Calculated properties

Mg$_6$IrRh$_2$Cu$_3$ in C2/m, at p = 3 GPa | r2SCAN meta-GGA | calculated electronic band gap 0.00 eV
ordered Ga$_{0.75}$Al$_{0.25}$P$_{0.25}$As$_{0.75}$ in Pmm2 | PET-OMAD-S (machine-learned potential) | enthalpy of formation -0.36 eV atom⁻¹
NiGe$_2$ in Pnnm | RPA@r2SCAN | enthalpy of formation -0.05 eV atom⁻¹
RbNaHgF$_6$ in P312, fixed CsNaHgF$_6$ cell | r2SCAN+SOC | density of electronic states g(E) within roughly 0.2 eV on either side of the Fermi level 1.233 states/eV per atom
ordered PdIn$_{0.5}$Ga$_{0.5}$ in P4/mmm | N12 (remark: doubtful) | density of electronic states g(E) within roughly 0.2 eV on either side of the Fermi level 0.421 states/eV per atom | average Fermi velocity 6.767 10⁵ m/s | Drude plasma frequency for light polarized along c 6.678 eV
PdPtAgS3 in C2/m | r2SCAN+SOC (remark: doubtful) | conduction-band effective mass 0.29 m0
ordered Sn$_{0.1}$Si$_{0.3}$Ge$_{0.6}$ in Cm | GGA-PBEsol | lowest zone-center optical phonon frequency (negative if imaginary) 62.21 cm^-1
CaAg$_2$SiS$_4$ in I$\bar{4}$2m | GGA-PBEsol | bulk modulus K 58 GPa
Ti$_3$PtS$_4$Se$_2$Te$_2$ in P1, fixed Sn$_3$PtS$_4$Se$_2$Te$_2$ cell | rVV10 (remark: doubtful: a control may not isolate what it is meant to, or may not be quite as described) | Ti-site bond length averaged over the 6 nearest neighbours 2.661 Å
ordered Ga$_{0.2}$Al$_{0.8}$As in I$\bar{4}$ | GFN1-xTB (tight binding) | Debye temperature from elastic constants 309.6 K
MgIr2Sn2 in P-3m1, +1.5% biaxial strain in the (11-20) plane, other dimensions held | OFR2 | density of electronic states g(E) within roughly 0.2 eV on either side of the Fermi level 0.402 states/eV per atom | ΔE vs. the undeformed cell 7.250 meV atom⁻¹ | mean in-plane stress (negative in compression) 4.552 GPa
ordered K$_2$NaAs$_{0.5}$Sb$_{0.5}$ in P$\bar{6}$m2 | r2SCAN meta-GGA | enthalpy of formation -0.54 eV atom⁻¹
CdRh$_2$Al in Fm$\bar{3}$m | PET-OMAD-S (machine-learned potential) | lowest zone-center optical phonon frequency (negative if imaginary) 175.0 cm^-1
ScYN$_2$ in Pmmm | r2SCAN meta-GGA | mean atomic volume 13.1 A^3/atom
Sr$_4$SnTe$_5$ in I4/mmm | DD-RSH-CAM | calculated E$_g$^dir 1.214 eV
KYSSe in R3m | HISS | Debye temperature from elastic constants 306.2 K
cubic CeAu2In in Fm-3m, cubic | WC | magnetic moment per atom 0.14 μB/atom
MgSiO$_3$ post-perovskite, uniaxial strain ∥ [010]: +2%, transverse dimensions constant | r2SCAN meta-GGA | ΔE vs. the undeformed cell 4.317 meV atom⁻¹ | uniaxial tensile stress (negative in compression) 8.399 GPa
rutile IrO$_2$ | DFT-LDA | density of electronic states g(E) within roughly 0.2 eV on either side of the Fermi level 0.468 states/eV per atom
CaMg$_2$P$_2$O$_8$ in R$\bar{3}$ | r2SCAN meta-GGA (remark: doubtful) | hole effective mass (harmonic mean over directions) 3.354 m0
CoNi$_2$Ga in P4/mmm | r2SCAN+SOC | density of electronic states g(E) within roughly 0.2 eV on either side of the Fermi level 0.586 states/eV per atom | maximum site-projected spin moment 1.777 Bohr magnetons | largest absolute orbital contribution to an atom's magnetic moment 0.077 Bohr magnetons
Be2Sn2PAs3 in C2, +3% biaxial strain in the (001) plane | r2SCAN meta-GGA | mean atomic volume 22.5 A^3/atom
Al$_8$NP$_7$ in P$\bar{4}$m2 | GGA-PBEsol | lowest zone-center optical phonon frequency (negative if imaginary) 119.0 cm^-1
In$_3$NPAs in P3m1, at p = 2 GPa | r2SCAN meta-GGA | mean atomic volume 22.4 A^3/atom